Calculated properties

According to HSE06 hybrid DFT, substitutional defect As_Ga in an unsupported GaSe sheet one monolayer thick (remark: a charge is only barely stable; such values missed their lab check) has a transition level above valence band (+2/+1) of 0.12 eV, a transition level below conduction band (+2/+1) of 2.73 eV and a transition level relative to the vacuum level (+2/+1) of -6.19 eV.
At the HISS level, an O monovacancy neighboring a Ge dopant on an Al site in alpha-Al₂O₃ (R3̄c, no. 167) (net spin 1 μB at charge 0 and 0 μB at charge -1) (remark: this method missed its lab check) shows a transition level above valence band (0/-1) of 6.77 eV and a transition level below conduction band (0/-1) of 2.68 eV.
According to r2SCAN with HSE06 band edges, a P dopant on a Ta site in ferroelectric TaLiO₃ (R3c, no. 161) (remark: the carriers may be the host's own; a charge may not be stable; the host's gap is unsure; the carriers probably lie mostly on the host's atoms) has a transition level above valence band (+4/+2) of 1.58 eV and a transition level below conduction band (+4/+2) of 3.86 eV.
According to DD-r2SCAN, Mo on Zn's site in wurtzite ZnO (P63mc) (net spin 0 μB at charge +4 and 1 μB at charge +3) (remark: an unsure charge correction) has a transition level above valence band (+4/+3) of 0.70 eV and a transition level below conduction band (+4/+3) of 2.65 eV.
At the DD-RSH-CAM level, Ru in an interstitial position in cubic AlGa₃P₄ (P4̄3m, no. 215) (an ordered alloy) (remark: a lower state may be missing; less sure for a partly filled d or f shell; this method missed its lab check) shows a transition level above valence band (+2/+1) of 0.59 eV, a transition level below conduction band (+2/+1) of 1.78 eV, a transition level above valence band (+1/0) of 1.06 eV and a transition level below conduction band (+1/0) of 1.32 eV.
According to HISS, H in an interstitial position neighboring a Mg dopant on a Hf site in ZrHfO₄ (Pc, no. 7) (net spin 1 μB at charge 0 and 0 μB at charge -1, in a metastable form at charge -1) (remark: one charge is never the lowest (negative U); this method missed its lab check) has a transition level above valence band (0/-1) of 1.54 eV and a transition level below conduction band (0/-1) of 4.95 eV.
At the HSE06 hybrid DFT level, C on Si's site next to Ge on Si's site in β-Si3N4 (P63/m) (in its lowest form at each charge) (remark: its two charges lie on unlike sites or axes; not checked against measurements) shows a transition level above valence band (0/-1) of 4.16 eV, a pressure coefficient of the transition level's height above the valence band (0/-1) of 46 meV/GPa and a pressure coefficient of the transition level's depth below the conduction band (0/-1) of -32 meV/GPa.
According to DD-RSH-CAM, interstitial Ta in Si2CN4 (Aea2) (remark: a lower state may be missing; spin-orbit coupling matters here, and is left out; less sure for a partly filled d or f shell; a charge may not be stable; the carriers may be the host's own; this method missed its lab check) has a transition level above valence band (+4/+3) of 1.11 eV, a transition level below conduction band (+4/+3) of 6.35 eV, a transition level above valence band (-3/-4) of 7.43 eV and a transition level below conduction band (-3/-4) of 0.03 eV.
At the r2SCAN with HSE06 band edges level, a Pt dopant on a Dy site in bixbyite Dy₂O₃ (on the 24d site with 6 O neighbours at a mean 2.28 Å) (remark: spin-orbit coupling matters here, and is left out; less sure for a partly filled d or f shell; a charge may not be stable; the host's gap may be too narrow) shows a transition level above valence band (+1/0) of 2.59 eV, a transition level below conduction band (+1/0) of 2.86 eV, a transition level above valence band (0/-1) of 2.61 eV and a transition level below conduction band (0/-1) of 2.84 eV.
At the HSE06 hybrid DFT level, a Rh dopant on a Hf site in tetragonal HfO₂ (remark: less sure for a partly filled d or f shell; the host's gap may be too narrow) shows a transition level above valence band (+2/0) of 1.73 eV, a transition level below conduction band (+2/0) of 4.61 eV, a transition level above valence band (0/-1) of 2.53 eV, a transition level below conduction band (0/-1) of 3.81 eV, a transition level above valence band (-1/-2) of 3.29 eV and a transition level below conduction band (-1/-2) of 3.05 eV.
At the HSE06 hybrid DFT level, an adatom of In on free-standing monolayer 1T-SnSe2 (remark: a shallow level, mostly set by the cell's size; depends on the cell's size; such values missed their lab check) shows a transition level above valence band (+1/0) of 1.14 eV, a transition level below conduction band (+1/0) of 0.38 eV and a transition level relative to the vacuum level (+1/0) of -5.44 eV.
According to HISS, vanadium (V, which isn't a vacancy) on Si's site next to a vacancy of C in 4H-SiC (P63mc) (on the hexagonal site of C and the quasi-cubic site of Si, net spin 1 μB at charge +2 and 2 μB at charge +1, in a metastable form at charge +1) (remark: this method missed its lab check) has a transition level above valence band (+2/+1) of 0.44 eV and a transition level below conduction band (+2/+1) of 3.24 eV.